Simulation summary

- pristine W(110), ordered monolayer of the phosphonic acid C2H7O3P (R-PO(OH)2 → RPO3H* + ½ H2, R = ethyl): optB88-vdW on rev-vdW-DF2 geometries (remark: not checked against measurements; a small difference, which magnifies errors) grafting energy per additional molecule between grafting densities of 3.54 and 4.04 nm⁻² (negative = favourable) -2.8 eV, grafting energy per additional molecule between grafting densities of 4.04 and 4.72 nm⁻² (negative = favourable) -3.9 eV
- Si(111), with one H on each top Si atom, ordered monolayer of the alkene C14H25F3 (Si-H* + R-CH=CH2 → Si-CH2CH2R*, R = 12,12,12-trifluorododecyl): rev-vdW-DF2 (remark: not checked against measurements; a small difference, which magnifies errors) grafting energy per additional molecule between grafting densities of 3.13 and 3.91 nm⁻² (negative = favourable) -2.5 eV
- pristine Mo(110), ordered monolayer of the thiol C4H10S (R-SH → RS* + ½ H2, R = butyl): r2SCAN+rVV10 on rev-vdW-DF2 geometries (remark: not checked against measurements; a small difference, which magnifies errors) grafting energy per additional molecule between grafting densities of 3.58 and 4.09 nm⁻² (negative = favourable) -2.8 eV, grafting energy per additional molecule between grafting densities of 4.09 and 4.77 nm⁻² (negative = favourable) -2.5 eV
- bare Cu(111) surface, inhibitor layer of trimethoxy(propyl)silane (bound by Si(nPr)(OMe)3 → SiC6H15O3* + ½ H2), 1.48 nm² surface unit cell: r2SCAN+rVV10 (remark: this method missed its lab check on layers' densities and losses; the full layer is bonded otherwise than a lone molecule; the full layer is unfavourable at 200 °C and 100 Pa; this layer may not form) coverage-dependent reaction energy per added molecule (1.3 to 2 molecules per nm²) -0.10 eV, coverage-dependent reaction energy per added molecule (2 to 2.7 molecules per nm²) 1.40 eV
- pristine TiN(100), inhibitor layer of trimethylamine (bound by NMe3 → C3H8N* + ½ H2), 1.78 nm² surface unit cell: optB88-vdW//r2SCAN+rVV10 (remark: r2SCAN+rVV10 missed its lab check on layers' densities and losses; its electronic state is in doubt; this layer may not form) coverage-dependent reaction energy per added molecule (0 to 0.6 molecules per nm²) -0.37 eV, coverage-dependent reaction energy per added molecule (0.6 to 1.1 molecules per nm²) -0.46 eV, coverage-dependent reaction energy per added molecule (1.1 to 1.7 molecules per nm²) -0.49 eV, coverage-dependent reaction energy per added molecule (1.7 to 2.2 molecules per nm²) -0.55 eV, coverage-dependent reaction energy per added molecule (2.2 to 2.8 molecules per nm²) -0.39 eV, coverage-dependent reaction energy per added molecule (2.8 to 3.4 molecules per nm²) 0.56 eV
- amorphous HfO2 surface bearing 6.7 OH groups per nm², inhibitor layer of HCOOH (bound by HCOOH + OH* → CHO2* + H2O), 1.19 nm² surface unit cell: ωB97M-V//r2SCAN+rVV10 (remark: r2SCAN+rVV10 missed its lab check on layers' densities and losses; one patch of a glass that a learned potential made) coverage-dependent reaction energy per added molecule (0 to 0.8 molecules per nm²) -0.58 eV, coverage-dependent reaction energy per added molecule (0.8 to 1.7 molecules per nm²) -0.56 eV, coverage-dependent reaction energy per added molecule (1.7 to 2.5 molecules per nm²) -0.73 eV, coverage-dependent reaction energy per added molecule (2.5 to 3.3 molecules per nm²) -0.33 eV, coverage-dependent reaction energy per added molecule (3.3 to 4.2 molecules per nm²) -0.73 eV, coverage-dependent reaction energy per added molecule (4.2 to 5 molecules per nm²) -0.17 eV
- OH-terminated a-MoO3 (4.1 OH/nm²) as a model for molybdenum native oxide, inhibitor layer of pyridine (bound by pyridine → C5H4N* + H*), 1.46 nm² surface unit cell: optB88-vdW//r2SCAN+rVV10 (remark: r2SCAN+rVV10 missed its lab check on layers' densities and losses; its electronic state is in doubt; one patch of a glass that a learned potential made; sensitive to the site; some protons have moved; this layer may not form) coverage-dependent reaction energy per added molecule (0 to 0.7 molecules per nm²) -1.77 eV, coverage-dependent reaction energy per added molecule (0.7 to 1.4 molecules per nm²) -1.10 eV
- α-quartz SiO2(0001) slab with a geminal hydroxyl coverage of 9.7 OH/nm², ordered monolayer of the aminosilane C22H49NSi (O-H* + R-SiMe2(NMe2) → O-SiMe2R* + HNMe2, R = octadecyl): optB88-vdW on rev-vdW-DF2 geometries (remark: not checked against measurements; a small difference, which magnifies errors) grafting energy per additional molecule between grafting densities of 1.95 and 2.44 nm⁻² (negative = favourable) -2.2 eV, grafting energy per additional molecule between grafting densities of 2.44 and 3.25 nm⁻² (negative = favourable) -1.0 eV